DFT results

Task: estimate the ωB97M-V/SMD//B3LYP-D4 result for the aqueous oxidation of the Ge-Ge bond of GeH(GeH3)2-GeH3 (a cluster model of germanium) by H2SO5 (3 further explicit waters, etchant at 1 mol/L, its parts already together, one-step oxidation) (remark: this method missed its lab check).
Answer: ΔE_el(separated reactants → reactant complex) -28.6 kJ mol⁻¹ and electronic energy ΔE of the product complex referenced to the free reactants -409.4 kJ mol⁻¹